Relaxed structures from a DFT study of Sb on P's site at the In core of the 30° Shockley partial in InP (F-43m)

They can include metastable forms and reference structures, such as a clean host or a free molecule. Learned potentials proposed many of the starting structures, and made any amorphous part.

The defect in the dipole's cell (In288P287Sb, charge +3, net moment 1 μB), relaxed in r2SCAN:
576
Lattice="22.3452 -20.4671 0.9988 21.172 20.4671 -0.9253 0 0 16.707" pbc="T T T"
P 13.006 9.771 -0.399
P 27.509 9.792 -0.251
In 15.431 10.62 -0.277
In 29.905 10.65 -0.336
P 15.468 13.192 -0.26
P 17.892 6.39 -0.222
P 25.138 6.382 -0.183
In 20.307 7.231 -0.185
In 27.532 7.246 -0.241
P 20.282 9.786 -0.207
In 22.693 10.634 -0.201
P 22.697 13.189 -0.169
In 17.894 14.042 -0.18
In 25.103 14.042 -0.201
P 22.805 2.971 -0.094
In 17.964 3.838 -0.147
In 25.198 3.831 -0.115
P 17.969 16.608 -0.093
P 25.131 16.594 -0.122
In 20.398 17.471 -0.07
In 15.859 0.442 0.04
In 22.942 0.42 0.048
P 13.521 -0.478 0.141
P 20.542 -0.427 0.053
In 20.697 -2.979 0.178
Sb 32.98 -3.742 0.341
In 13.547 -3.031 0.292
In 27.986 -2.995 0.257
P 30.493 -7.284 0.401
In 11.175 -6.558 0.48
In 32.943 -6.538 0.501
P 11.225 -4.046 0.491
P 8.737 -7.28 0.62
In 6.348 -3.004 0.734
In 35.613 -2.961 0.833
P 6.389 -0.443 0.867
In 4.057 0.469 0.984
P 42.932 -0.434 1.083
In 40.545 0.44 1.141
P 35.76 -0.396 1.169
P 4.405 3.002 1.237
In 6.859 3.826 1.302
P 6.917 6.381 1.421
In 35.989 3.949 1.466
P 35.979 6.476 1.536
P 9.972 -0.636 1.628
In 33.563 0.661 1.633
In 9.357 7.184 1.622
P 11.891 2.919 1.718
P 33.572 3.149 1.702
In 31.143 7.297 1.717
P 31.135 9.834 1.735
In 11.801 10.613 1.689
In 14.301 3.819 1.848
P 14.244 6.375 1.769
P 28.757 6.415 1.843
P 16.651 9.787 1.823
In 26.303 10.64 1.844
In 28.781 3.872 1.899
P 21.52 6.381 1.911
In 16.665 7.226 1.855
In 23.925 7.233 1.904
P 23.9 9.786 1.885
In 19.071 10.632 1.879
P 19.092 13.193 1.909
P 26.303 13.191 1.873
In 21.508 14.046 1.928
P 19.181 2.978 1.962
P 26.415 2.973 1.979
In 21.588 3.828 1.983
P 21.57 16.605 2.015
In 23.982 17.472 1.991
P 24.187 -0.439 2.137
In 12.242 0.409 2.143
In 19.348 0.431 2.145
In 26.576 0.425 2.123
In 21.947 -16.61 2.233
P 16.95 -0.424 2.19
P 31.374 -0.395 2.159
P 19.527 -17.472 2.272
P 22.005 -14.054 2.325
In 24.425 -13.207 2.336
In 21.995 -6.386 2.342
P 21.925 -3.832 2.269
In 17.1 -2.976 2.3
In 24.333 -2.992 2.283
In 17.223 -13.162 2.38
P 17.205 -10.619 2.417
P 24.442 -10.647 2.371
In 19.617 -9.778 2.37
In 26.863 -9.81 2.421
P 19.584 -7.227 2.356
P 26.856 -7.245 2.393
In 14.752 -6.394 2.443
P 14.707 -3.842 2.406
P 29.199 -3.834 2.4
In 29.28 -6.41 2.474
In 9.961 -3.098 2.473
P 31.723 -10.706 2.569
In 12.374 -9.801 2.56
P 12.356 -7.259 2.604
P 34.173 -7.279 2.64
In 31.592 -2.952 2.568
In 7.531 -6.431 2.714
In 36.601 -6.433 2.821
P 7.559 -3.882 2.772
In 7.821 0.429 2.798
P 36.705 -3.855 2.946
In 39.139 -3.012 3.018
P 2.963 -0.436 3.09
In 0.579 0.441 3.14
P 39.315 -0.443 3.215
In 36.978 0.514 3.285
P 8.134 2.926 3.374
P 37.115 3.046 3.548
In 34.782 7.292 3.649
In 10.592 3.715 3.747
P 10.583 6.299 3.733
In 32.323 3.963 3.807
P 32.364 6.484 3.797
In 13.003 7.186 3.846
P 13.014 9.759 3.793
In 29.921 10.667 3.832
In 27.538 7.259 3.933
P 27.521 9.806 3.923
In 15.433 10.623 3.905
P 15.459 13.195 3.924
P 15.526 2.968 3.974
P 29.984 3.036 4.007
In 17.948 3.819 4.034
P 17.885 6.376 3.955
P 25.146 6.388 3.991
In 20.301 7.227 3.993
P 20.284 9.784 3.969
In 22.695 10.638 3.976
P 22.714 13.197 4.006
In 17.887 14.033 4
In 25.122 14.059 3.974
P 22.811 2.974 4.079
In 25.201 3.837 4.059
P 17.967 16.597 4.103
P 25.191 16.619 4.052
In 20.388 17.464 4.116
P 20.587 -0.433 4.22
P 27.777 -0.447 4.24
In 15.66 0.425 4.239
In 22.976 0.425 4.213
In 30.116 0.51 4.212
P 23.128 -17.471 4.32
In 25.554 -16.611 4.331
In 18.366 -16.584 4.375
P 25.625 -14.055 4.429
In 20.813 -13.188 4.42
P 23.206 -7.236 4.439
In 18.377 -6.387 4.447
P 18.316 -3.836 4.381
P 25.543 -3.842 4.399
In 20.714 -2.984 4.352
P 13.221 -0.434 4.368
P 18.397 -14.035 4.46
In 28.052 -13.217 4.499
P 28.084 -10.653 4.52
P 20.814 -10.634 4.457
In 16.004 -9.784 4.518
In 23.23 -9.793 4.456
P 15.974 -7.239 4.514
In 25.624 -6.403 4.47
In 13.474 -2.982 4.472
In 27.95 -3.005 4.458
P 13.6 -10.644 4.613
In 30.513 -9.823 4.636
P 30.52 -7.241 4.582
P 32.969 -3.771 4.622
In 32.94 -6.374 4.681
In 11.112 -6.349 4.665
P 11.056 -3.762 4.683
P 8.733 -7.253 4.793
In 6.435 -2.996 4.901
In 35.423 -3.002 4.997
P 6.73 -0.437 4.991
In 4.287 0.43 5.125
P 35.693 -0.426 5.33
P 42.868 -0.44 5.269
In 40.492 0.445 5.331
P 4.443 2.983 5.402
In 6.884 3.814 5.458
P 6.931 6.376 5.583
In 35.985 3.954 5.668
P 35.977 6.48 5.733
In 9.364 7.193 5.79
In 33.535 0.684 5.869
P 11.842 2.884 5.926
P 33.563 3.167 5.894
In 31.137 7.302 5.898
P 31.132 9.838 5.907
In 11.795 10.647 5.851
In 14.275 3.785 6.039
P 14.234 6.349 5.955
P 28.75 6.425 6.022
In 16.657 7.212 6.032
P 16.651 9.775 5.999
In 26.301 10.636 6.017
P 19.187 2.977 6.134
In 28.767 3.885 6.093
P 21.523 6.38 6.085
In 23.927 7.231 6.077
P 23.899 9.783 6.06
In 19.072 10.624 6.056
P 19.096 13.186 6.083
P 26.297 13.185 6.053
In 21.512 14.044 6.1
P 26.404 2.976 6.158
In 21.591 3.828 6.155
P 21.582 16.603 6.184
In 23.992 17.481 6.15
P 16.969 -0.435 6.284
P 24.165 -0.439 6.324
P 31.369 -0.439 6.312
In 19.359 0.429 6.277
In 26.549 0.428 6.309
In 21.938 -16.604 6.414
P 19.518 -17.47 6.455
P 22.001 -14.05 6.503
In 24.419 -13.197 6.514
P 24.442 -10.64 6.547
P 19.579 -7.228 6.541
In 21.991 -6.389 6.524
P 14.706 -3.852 6.531
P 21.914 -3.834 6.458
In 17.097 -2.985 6.454
In 24.318 -2.992 6.471
In 17.221 -13.162 6.564
P 17.203 -10.618 6.604
In 19.615 -9.779 6.552
In 26.865 -9.806 6.6
P 26.855 -7.242 6.571
In 14.757 -6.402 6.6
P 29.235 -3.833 6.559
In 31.662 -3.007 6.65
In 12.104 0.401 6.564
P 31.727 -10.695 6.742
In 12.373 -9.807 6.693
P 12.358 -7.267 6.692
In 29.276 -6.407 6.653
P 34.162 -7.237 6.794
In 7.526 -6.445 6.901
In 9.928 -3.097 6.912
In 36.592 -6.41 7.003
P 7.53 -3.901 6.991
P 36.642 -3.831 7.095
In 39.094 -3.007 7.18
P 2.994 -0.423 7.178
In 7.681 0.447 7.223
In 0.602 0.442 7.258
P 39.269 -0.441 7.402
In 36.908 0.483 7.495
P 8.09 2.965 7.575
P 9.931 -0.626 7.738
P 37.101 3.022 7.735
In 34.767 7.322 7.837
In 10.562 3.738 7.942
P 10.575 6.317 7.91
In 32.318 3.963 8.007
P 32.356 6.491 7.976
In 12.997 7.203 8.016
P 13.008 9.779 7.955
In 29.905 10.651 8.008
P 15.559 2.969 8.146
P 17.896 6.387 8.131
In 27.527 7.254 8.116
P 20.286 9.782 8.146
P 27.507 9.798 8.101
In 15.433 10.626 8.075
P 15.464 13.197 8.09
P 29.982 3.018 8.173
In 17.966 3.836 8.206
In 25.192 3.833 8.241
P 25.136 6.384 8.169
In 20.311 7.228 8.169
In 22.696 10.631 8.153
P 22.701 13.186 8.184
In 17.893 14.038 8.17
In 25.106 14.04 8.151
P 25.137 16.593 8.229
P 22.8 2.972 8.258
P 17.964 16.602 8.252
In 20.393 17.472 8.28
P 20.535 -0.428 8.402
P 27.769 -0.447 8.405
In 15.862 0.438 8.393
In 22.934 0.422 8.393
In 30.121 0.485 8.364
P 23.139 -17.472 8.486
In 25.566 -16.613 8.489
In 20.687 -2.979 8.529
P 13.523 -0.479 8.494
In 18.349 -16.596 8.558
P 25.63 -14.057 8.594
P 18.394 -14.045 8.64
In 20.809 -13.193 8.599
P 20.817 -10.639 8.634
In 23.232 -9.796 8.635
P 23.209 -7.239 8.616
In 18.362 -6.381 8.626
In 25.624 -6.402 8.647
P 18.286 -3.827 8.56
P 25.559 -3.842 8.567
In 13.548 -3.031 8.645
In 27.971 -3.002 8.617
In 28.061 -13.228 8.667
P 28.087 -10.661 8.694
In 15.988 -9.774 8.697
P 15.953 -7.225 8.696
P 13.573 -10.604 8.794
In 30.513 -9.823 8.813
P 30.522 -7.242 8.758
In 11.175 -6.558 8.832
P 11.226 -4.046 8.844
P 32.977 -3.773 8.758
In 32.944 -6.37 8.859
P 8.738 -7.279 8.968
In 6.353 -3.004 9.085
In 35.419 -2.971 9.185
P 6.391 -0.443 9.218
In 4.06 0.471 9.334
P 42.931 -0.433 9.425
P 35.622 -0.405 9.547
In 40.541 0.435 9.479
P 4.408 3.004 9.589
In 6.862 3.83 9.654
In 35.958 3.936 9.849
P 6.92 6.386 9.774
P 35.975 6.468 9.899
P 9.973 -0.636 9.982
In 9.36 7.192 9.974
In 11.795 10.646 10.025
P 11.892 2.918 10.071
P 33.542 3.167 10.078
P 14.249 6.37 10.117
In 31.129 7.32 10.071
P 31.129 9.853 10.086
In 14.304 3.815 10.199
P 28.75 6.418 10.195
In 16.668 7.225 10.207
P 16.655 9.786 10.171
P 23.902 9.785 10.241
In 19.075 10.629 10.23
In 26.304 10.641 10.2
P 26.304 13.192 10.228
P 19.182 2.978 10.317
P 26.408 2.977 10.332
In 21.588 3.827 10.339
In 28.779 3.874 10.269
P 21.522 6.381 10.267
In 23.927 7.232 10.26
P 19.096 13.189 10.257
In 21.511 14.044 10.278
In 23.988 17.472 10.339
P 21.578 16.603 10.356
P 16.951 -0.425 10.544
P 24.158 -0.441 10.486
P 31.294 -0.447 10.466
In 12.243 0.408 10.497
In 19.35 0.43 10.5
In 26.539 0.428 10.47
In 33.528 0.687 10.49
P 19.528 -17.478 10.624
In 21.945 -16.611 10.584
P 21.91 -3.836 10.62
In 24.313 -2.994 10.63
P 22.005 -14.056 10.678
In 17.215 -13.166 10.738
In 24.425 -13.208 10.689
P 24.442 -10.65 10.724
In 19.613 -9.782 10.723
P 19.579 -7.231 10.71
P 26.851 -7.249 10.746
In 21.989 -6.39 10.695
P 29.222 -3.842 10.728
In 17.099 -2.975 10.656
P 17.202 -10.622 10.771
In 26.864 -9.813 10.774
In 14.752 -6.392 10.797
In 29.27 -6.411 10.824
P 14.707 -3.84 10.761
In 9.962 -3.098 10.827
In 31.643 -2.995 10.762
P 31.726 -10.696 10.921
In 12.372 -9.795 10.915
P 12.355 -7.253 10.958
P 34.164 -7.238 10.97
In 7.533 -6.432 11.066
P 7.56 -3.883 11.125
In 36.598 -6.42 11.171
In 7.82 0.428 11.151
P 36.661 -3.847 11.254
In 39.113 -3.016 11.346
P 2.966 -0.436 11.437
In 0.582 0.441 11.483
P 39.35 -0.458 11.555
In 36.992 0.426 11.612
P 8.133 2.926 11.727
P 37.113 2.987 11.892
In 34.776 7.303 12.003
In 10.592 3.714 12.099
P 10.583 6.298 12.083
P 13.017 9.755 12.117
In 32.335 4.025 12.171
P 32.347 6.538 12.154
In 13.004 7.184 12.187
In 29.919 10.673 12.189
P 15.526 2.968 12.328
P 30.005 3.019 12.34
P 17.886 6.377 12.309
P 25.147 6.387 12.348
In 20.302 7.227 12.348
In 27.54 7.258 12.291
P 20.284 9.785 12.324
P 27.521 9.806 12.279
In 15.434 10.622 12.251
In 22.696 10.639 12.33
P 15.462 13.192 12.266
In 17.89 14.03 12.347
In 25.122 14.06 12.328
P 22.812 2.974 12.436
In 17.949 3.819 12.388
In 25.203 3.836 12.418
P 22.713 13.198 12.36
P 17.978 16.592 12.419
P 25.189 16.619 12.405
In 30.065 0.47 12.526
In 20.395 17.462 12.452
P 27.722 -0.451 12.583
P 20.586 -0.433 12.578
In 15.662 0.425 12.594
In 22.974 0.425 12.574
P 23.13 -17.471 12.669
In 18.346 -16.602 12.723
In 25.556 -16.611 12.682
P 25.528 -3.851 12.734
P 18.315 -3.834 12.737
In 20.714 -2.984 12.709
P 13.223 -0.433 12.722
P 25.626 -14.056 12.781
P 18.394 -14.048 12.811
In 20.808 -13.196 12.772
P 20.811 -10.641 12.81
In 23.226 -9.798 12.808
P 23.201 -7.242 12.791
In 18.378 -6.385 12.802
In 25.617 -6.41 12.822
In 13.475 -2.981 12.827
In 27.929 -3.006 12.769
In 28.053 -13.217 12.853
P 28.086 -10.653 12.873
In 16.005 -9.78 12.871
P 15.975 -7.235 12.868
P 30.524 -7.241 12.928
P 32.98 -3.757 12.869
P 13.602 -10.633 12.967
In 30.515 -9.822 12.991
In 32.941 -6.359 13.029
In 11.111 -6.345 13.02
P 11.056 -3.759 13.039
P 8.732 -7.248 13.149
In 6.435 -2.998 13.255
In 35.44 -3.003 13.343
P 6.728 -0.439 13.344
In 4.284 0.428 13.479
P 42.887 -0.444 13.616
P 35.781 -0.456 13.707
In 40.516 0.442 13.673
In 33.547 0.687 13.664
P 4.441 2.98 13.755
In 6.882 3.809 13.811
P 6.928 6.371 13.936
In 35.975 3.945 13.986
P 35.981 6.475 14.075
In 9.362 7.186 14.141
P 33.572 3.147 14.211
In 11.805 10.615 14.183
P 11.84 2.884 14.279
P 14.231 6.351 14.303
In 31.131 7.318 14.262
P 16.648 9.777 14.35
P 31.129 9.851 14.269
In 14.273 3.787 14.391
In 28.788 3.865 14.423
P 21.523 6.381 14.441
P 28.754 6.412 14.375
In 16.654 7.213 14.384
In 23.927 7.231 14.433
P 23.899 9.784 14.416
In 19.068 10.626 14.409
In 26.301 10.635 14.374
P 19.093 13.189 14.437
P 26.296 13.185 14.409
P 19.187 2.978 14.49
P 26.415 2.975 14.513
In 21.592 3.828 14.512
In 21.51 14.046 14.453
P 21.576 16.605 14.533
In 23.988 17.481 14.503
P 16.97 -0.433 14.641
P 31.412 -0.339 14.583
In 19.361 0.43 14.636
P 24.167 -0.441 14.687
In 26.55 0.426 14.671
P 19.523 -17.472 14.798
In 21.939 -16.605 14.763
P 21.921 -3.834 14.811
In 17.099 -2.983 14.811
In 24.328 -2.994 14.821
In 31.554 -2.886 14.77
P 22.001 -14.051 14.854
In 17.222 -13.163 14.911
In 24.419 -13.198 14.866
P 24.44 -10.642 14.899
In 19.617 -9.779 14.904
P 19.581 -7.228 14.895
P 26.856 -7.243 14.922
In 21.992 -6.389 14.878
P 14.708 -3.849 14.886
P 29.189 -3.834 14.869
In 12.103 0.402 14.917
P 17.205 -10.618 14.956
In 12.373 -9.803 15.047
In 26.863 -9.808 14.952
P 12.358 -7.262 15.046
In 14.758 -6.4 14.954
In 29.28 -6.409 14.993
P 31.726 -10.705 15.095
P 34.18 -7.28 15.116
In 7.525 -6.445 15.258
P 7.527 -3.901 15.347
In 9.926 -3.097 15.267
In 36.602 -6.426 15.353
P 36.714 -3.85 15.412
In 39.146 -3.01 15.508
P 2.993 -0.425 15.535
In 0.6 0.439 15.616
In 7.677 0.445 15.577
P 39.322 -0.446 15.753
In 36.977 0.507 15.795
P 8.088 2.962 15.929
P 9.93 -0.626 16.092
P 37.117 3.039 16.06
In 34.772 7.32 16.174
In 10.559 3.735 16.296
In 32.343 3.948 16.311
P 10.573 6.314 16.263
P 32.366 6.479 16.323
In 12.997 7.197 16.369
P 15.555 2.973 16.501
P 30.002 3.018 16.524
In 30.169 0.482 16.687
P 23.134 -17.474 16.839
In 25.562 -16.619 16.843
P 27.81 -0.441 16.759
In 18.364 -16.588 16.901
P 25.622 -14.064 16.947
P 18.293 -3.826 16.915
P 25.572 -3.838 16.921
P 18.401 -14.039 16.988
In 20.815 -13.189 16.951
In 28.052 -13.243 17.02
P 28.069 -10.68 17.047
P 20.82 -10.636 16.987
In 15.99 -9.774 17.048
In 23.235 -9.792 16.988
P 15.955 -7.224 17.049
P 23.214 -7.235 16.969
In 18.364 -6.379 16.98
In 25.63 -6.399 17
P 13.576 -10.605 17.144
In 30.493 -9.857 17.165
